At the r2SCAN+rVV10 level, the perovskite polymorph of PbTiO3 ((111) epitaxial film at a biaxial misfit strain of -2%, P1 phase) (remark: not checked against measurements; functionals give different space groups; one mode may be slightly unstable) shows an effective co-ordination number of titanium of 5.2, a maximum displacement d_max of Ti from its ideal site of 0.24 Å and a maximum displacement d_max of O from its ideal site of 0.03 Å. According to r2SCAN+rVV10, titanium-doped Hf0.25Zr0.75O2 in the polar Pca2_1 phase, Ti on 6.25% of cation sites (zero external stress, random alloy modelled by one Zr23Hf7Ti2O64 SQS) has an ECN(Ti) of 5.8, a mean Ti bond length of 2.010 Å, an ECN(Zr) of 6.7, a mean Zr bond length of 2.143 Å, an ECN(Hf) of 6.8 and a mean Hf bond length of 2.131 Å.